Calculated properties

At the HISS level, a (010)-oriented ordered InAs0.2Sb0.8 surface [Imm2] (11.4-Å-thick slab) shows a calculated band gap Eg of 1.3 eV.
At the hybrid DFT (HSE06) level, ScCr2W3 [Cm] shows an enthalpy of formation of 0.5 eV per atom.
According to LAK, Co incorporated on the Zn sublattice (site 1 of 2) in ZnAs2 [P21/c] (1 out of 8) has a total spin magnetic moment of the cell of 3 Bohr magnetons and a maximum local spin moment of 2.274 Bohr magnetons.
At the DFT-PBEsol level, Cd incorporated on the Ca sublattice in CaHfNi2 [P4/mmm] (dopant: Cd, 25%) shows an average DOS within approximately ±0.4 eV of the Fermi level of 0.600 states/eV per atom.
According to DFT (r2SCAN), Gd incorporated on the Y sublattice in LaYP2 [P4/mmm] (1 out of 8) has an energy of substitution of 0.1 eV.
At the N12-SX level, a freestanding sheet of RhPoAt [C2/m] (2L) shows a calculated direct gap Eg,dir of 1.299 eV.
According to HISS, the (11-20) surface of PtNi2Cu3 [P-6m2] (6.4 Å film) has an average DOS within approximately ±0.2 eV of the Fermi level of 0.241 states/eV per atom, a spin polarisation near the Fermi level of -10.14 % and a maximum local spin moment of 1.026 Bohr magnetons.
At the SOGGA level, a neutral Pt antisite on the Cu site (site 1 of 3) in Pt3Cu5 [R-3m] (32-atom supercell) shows an average DOS within approximately ±0.4 eV of the Fermi level of 0.553 states/eV per atom.
At the DFT (r2SCAN) level, Nb7B6S [P-1] (far pair) shows an average DOS within approximately ±0.4 eV of the Fermi level of 0.363 states/eV per atom.
According to DFT (LDA), AgBC4N4 [P-43m] has a cell volume per atom of 18 Å³ per atom.
At the r2SCAN+D3(BJ) level, a sheet of HfZrTi2S8 [C2/m] (1 layer) (remark: doubtful) shows a CBM effective mass of 0.54 mₑ.
At the r2SCAN+D3(BJ) level, ordered Hf0.5Zr0.5SeTe [Cm] shows a cell volume per atom of 28 Å³ per atom.